First-principles data

Na2MnTiS4 in No. 10 by hybrid DFT (HSE06) → calculated band gap E_g 0.00 eV
Ta2NiSe4S2 in C2/m by hybrid DFT (HSE06) → calculated band gap E_g 0.00 eV
KMgNiIO6 in No. 149 by hybrid DFT (HSE06) → calculated band gap E_g 3.98 eV
Li3ScI6 in No. 5 by hybrid DFT (HSE06) → calculated band gap E_g 3.37 eV
K3(SeO4)F in I4/mcm by DFT (r2SCAN) → calculated band gap E_g 4.95 eV
titanium(IV) sulfate in No. 12 by hybrid DFT (HSE06) → calculated band gap E_g 3.92 eV
Tl2AgNbS4 in No. 70 by hybrid DFT (HSE06) → calculated band gap E_g 2.60 eV
V2O2IBr in No. 25 by r2SCAN+U+rVV10 → calculated band gap E_g 0.60 eV
Eu4BiI5 in No. 12 by hybrid DFT (HSE06) → calculated band gap E_g 1.49 eV
Ag2GaAlTe4 in No. 82 by GW (G0W0@r2SCAN) → calculated band gap E_g 1.77 eV
Sr2VO(AsO4)2 in No. 9 by r2SCAN+U → calculated band gap E_g 1.63 eV
BaSmCuS3 in Cmcm by hybrid DFT (HSE06) (remark: 4f levels left out) → calculated band gap E_g 2.06 eV
Mn3O4F2 in No. 14 by hybrid DFT (HSE06) → calculated band gap E_g 0.00 eV
Cu3SeS in No. 186 by DFT (r2SCAN) → calculated band gap E_g 0.00 eV
La2RhB10 in Pbam by DFT (r2SCAN) → calculated band gap E_g 0.00 eV
Na2YSbSe4 in No. 10 by r2SCAN+rVV10 → calculated band gap E_g 1.45 eV